CaMg3SnN4 in Cm, monoclinic was studied in PBEsol (remark: doubtful), where its hole effective mass m_h* harmonically averaged over directions equals 1.149 m_0.
Within PET-OMat-S+D3(BJ) (machine-learned potential), Sb4Se3 in Pnma, orthorhombic (remark: doubtful: it relaxed to a cell whose proportions differ from the given one's by over 8%) is found to have a bulk modulus of 22 GPa.